Simulation summary

According to r2SCAN+rVV10 with HSE06 band edges, a vacancy on the magnesium sublattice in chalcopyrite MgGeSb2 (remark: further charges may be stable) has a transition level above valence band (0/-2) of 0.21 eV and a transition level below conduction band (0/-2) of 0.78 eV.
At the DFT-HSE06 level, mercury on the aluminum site in AgHg2AlS4 [I-42m] shows a transition level above valence band (+1/-1) of 0.52 eV and a transition level below conduction band (+1/-1) of 1.04 eV.
At the DD-RSH-CAM level, the hydrogen interstitial in orthorhombic Bi2SiO5 [Cmc2_1] shows a transition level above valence band (+1/-1) of 4.27 eV and a transition level below conduction band (+1/-1) of 0.66 eV.
At the DFT-HSE06 level, Mg on Li's site in Li3AlN2 [Ia-3] (remark: further charges may be stable) shows a transition level above valence band (+1/0) of 4.08 eV and a transition level below conduction band (+1/0) of 0.07 eV.
At the DD-RSH-CAM level, the hydrogen interstitial in orthorhombic Zr2WO4(PO4)2 shows a transition level above valence band (+1/-1) of 5.81 eV and a transition level below conduction band (+1/-1) of 1.77 eV.
According to r2SCAN with HSE06 band edges, interstitial H in cubic perovskite CsCaF3 [Pm-3m] has a transition level above valence band (+1/-1) of 6.11 eV and a transition level below conduction band (+1/-1) of 3.13 eV.
At the DD-RSH-CAM level, a vacancy on the rubidium sublattice in RbNaZn2P2 [P-3m1] shows a transition level above valence band (0/-1) of 0.04 eV and a transition level below conduction band (0/-1) of 1.77 eV.
At the r2SCAN with HSE06 band edges level, a vacancy on the barium sublattice in barytocalcite BaCa(CO3)2 (remark: further charges may be stable) shows a transition level above valence band (-1/-2) of 2.14 eV and a transition level below conduction band (-1/-2) of 4.58 eV.
According to r2SCAN with HSE06 band edges, a chromium atom occupying a gallium lattice site in GaAl2As3 [Cc] has a transition level above valence band (+1/0) of 0.36 eV, a transition level below conduction band (+1/0) of 1.71 eV, a transition level above valence band (0/-1) of 1.15 eV, a transition level below conduction band (0/-1) of 0.93 eV, a transition level above valence band (-1/-2) of 1.89 eV and a transition level below conduction band (-1/-2) of 0.19 eV.
According to r2SCAN with HSE06 band edges, copper on the gallium site in CuGa2AsSe2 [I-4m2] (remark: further charges may be stable) has a transition level above valence band (0/-1) of 0.06 eV, a transition level below conduction band (0/-1) of 0.82 eV, a transition level above valence band (-1/-2) of 0.45 eV and a transition level below conduction band (-1/-2) of 0.44 eV.
At the r2SCAN+rVV10 with HSE06 band edges level, a dysprosium atom occupying a mercury lattice site in Cu2HgSnTe2Se2 [C2] (remark: 4f levels left out) shows a transition level above valence band (+1/0) of 0.37 eV and a transition level below conduction band (+1/0) of 0.00 eV.
At the DFT-HSE06 level, a vacancy on the magnesium sublattice in Mg2ZnSeS2 [Cmc2_1] shows a transition level above valence band (+2/0) of 1.10 eV, a transition level below conduction band (+2/0) of 2.71 eV, a transition level above valence band (0/-1) of 1.46 eV, a transition level below conduction band (0/-1) of 2.35 eV, a transition level above valence band (-1/-2) of 1.53 eV and a transition level below conduction band (-1/-2) of 2.28 eV.
At the r2SCAN with HSE06 band edges level, Cl on O's site in orthorhombic LaInO3 [Pnma] (site 4c at 0.46 0.25 0.61) shows a transition level above valence band (+1/0) of 4.29 eV and a transition level below conduction band (+1/0) of 0.01 eV.
At the DFT-HSE06 level, a tungsten atom occupying a niobium lattice site in Mg2NbN3 [C2/c] (remark: further charges may be stable) shows a transition level above valence band (+1/0) of 1.98 eV and a transition level below conduction band (+1/0) of 0.33 eV.
According to r2SCAN with HSE06 band edges, a selenium atom occupying a phosphorus lattice site in Ag2Cd3P10 [R3m] (site 9b at 0.18 0.82 0.24) has a transition level above valence band (+1/0) of 1.23 eV, a transition level below conduction band (+1/0) of 0.29 eV, a transition level above valence band (0/-1) of 1.32 eV and a transition level below conduction band (0/-1) of 0.21 eV.
At the DFT-HSE06 level, a vacancy on the oxygen sublattice in CsTaB2O6 [Pmn2_1] (site 2a at 0 0.04 0.38) (remark: further charges may be stable) shows a transition level above valence band (+2/+1) of 4.33 eV and a transition level below conduction band (+2/+1) of 0.60 eV.